DFT results

| Formula | System | Functional | Remark | Result |
|---|---|---|---|---|
| β-Si3N4(0001) surface with 6.0 NH2/nm² and 6.0 NH/nm² | reaction N-Hf(C5H5)(NMe2)2* + NH3 + NH3 → N-Hf(C5H5)(NH2)(NMe2)* + HNMe2 + NH3 (co-reactant's ligand exchange; following N-H* + HfCp(NMe2)3 → N-Hf(C5H5)(NMe2)2* + HNMe2; the grafted Hf is bonded to one NH of the surface), periodic surface cell, 1.50 nm² | RPBE//r2SCAN+rVV10 | not checked against measurements | adsorption energy of both molecules together, before reaction, negative if bound -0.06 eV; net reaction energy including product desorption, from separated reactants to separated products -0.29 eV; overall reaction energy at the best site found, separated reactants to separated products -0.56 eV; energy of reaction from isolated reactants to adsorbed products, before any product desorbs 0.60 eV; energy change on desorption of both gaseous reaction products -0.88 eV |
| reaction Al(acac)(CH3)* → Al(acac)* + CH3* on Al/Co-terminated CoAl(110) | acac: acetylacetonate | optB88-vdW//rev-vdW-DF2 | this method puts whole depositions too far uphill; the program warned about an electronic state | reaction energy relative to isolated adsorbed species, without coadsorbate interactions 0.18 eV |
| low-density amorphous structure of InGaZnO4 at 5.53 grams per cubic centimetre | O atom (bonded to 2 Ga and 1 Zn at 1.82 to 1.94 Å), pristine structure from quench run 8 | LAK on r2SCAN geometries | such values missed their lab check; a learned potential made the glass | nuclear quadrupole coupling constant C_Q of ¹⁷O 4.72 MHz |
| aqueous Ge(SiH3)(OH)2-SiH3 + HF2⁻ reaction (Ge–Si cleavage, SiGe cluster model) | extra explicit waters: 2, etchant: 1 M, mechanism: associative | ωB97M-V/SMD//B3LYP-D4 | this method missed its lab check; ωB97M-V's barriers for Ge and SiGe are far above those from measured etch rates | in vacuo electronic energy contribution to the free energy of activation at 25 °C 12.1 kJ/mol; ΔΔG‡_solv (continuum model, 25 °C) 73.5 kJ/mol; zero-point correction to the Gibbs free energy barrier at 25 °C 1.2 kJ/mol; thermal enthalpy contribution to the Gibbs free energy of activation at 25 °C 3.6 kJ/mol; −TΔS‡ at 25 °C 41.6 kJ/mol |
| amorphous GeO2 | reaction Ge-O + H2O → Ge-OH + H-O of one molecule with one Ge-O bond, at one 1.77 Å bond picked for a low transition state and for a low product, with the attacked Ge bonded to 4 O, and the leaving O to 2 Ge at an angle of 114° to the bond | r2SCAN+rVV10 | a learned potential made the glass | zero-point shift in the energy of the molecular precursor state at the bond (free gas and empty glass as reference) 0.13 eV; ZPE correction to the barrier measured from the separated reactants (free gas and empty glass) 0.01 eV; change in zero-point energy on reaction (from the free molecule and the empty glass) 0.11 eV |
| a-In-Ga-O (cation ratio In:Ga = 3:1) | O atom (neighbours In at 2.04 Å (which has 6 O), In at 2.10 Å (6 O), In at 2.11 Å (6 O)), undefected host, quenched structure no. 3, broadening width 1 eV, energies corrected to reproduce the experimental peak in ZnO | r2SCAN with a full core hole | not checked against measurements; a learned potential made the glass | absolute height of the 1st of 3 peaks in the oxygen K-edge absorption spectrum 0.82 Mb; O K-edge XANES peak height (absolute cross section, 2nd of 3 peaks) 0.58 Mb; peak absorption cross section σ_peak at the oxygen K edge (3rd peak out of 3) 0.68 Mb |
| gaseous Ga2(C4H7O3)2(Me)4 (C4H7O3 has SMILES COC(=O)C(C)[O-]) | from the crystal with space group P21/c, 2 formula units per primitive cell | rev-vdW-DF2 | - | total dipole moment μ_tot 0.00 D; lowest vibrational frequency in the harmonic approximation 20 cm-1; average Ga–O bond length 2.021 angstrom; average Ga–C bond length 1.968 angstrom |
| AlCl3 adsorbed on TiN(111), with a full layer of NH in the places of the next N | coverage 1.08 per nm², intact | rev-vdW-DF2 | not checked against measurements; an idealized termination; counts from the monomer, though the vapour can be largely dimers; a bond of the surface opens | ΔE_ads (negative means binding) -2.15 eV |